DFT results

aqueous [MoO3(O2)]²⁻, roughly trigonal bipyramidal, singlet, ligand bound by 2 O; ligand, in any protonation state: peroxide by B3LYP-D4/C-PCM with 12 explicit outer waters -> mean bond length from Mo to the ligand's O 1.987 Å, mean bond length from Mo to oxo 1.765 Å, number of hydrogen bonds donated to the outer waters 0.00, number of hydrogen bonds accepted from the outer waters 8